Computed values

| Formula | Case | Functional | Minimum F-Mo distance between adsorbate F and surface Mo [Å] |
|---|---|---|---|
| F₂ adsorbed on Mo(110)-(2×1)-O with 0.5 ML O in threefold hollows | coverage 0.89 per nm², reacted: split into 2 × F (on Mo), 1 F-F bond opened | rev-vdW-DF2 | 2.11 |